DFT results

MnZnTe2 (R-3m) by DFT-PBEsol → net magnetic moment 0.95 μB per atom
TiMoN2 (C2/m) by PET-MAD-S 1.6 (machine-learned potential) (remark: without LO-TO splitting) → highest zone-center phonon frequency 555 cm⁻¹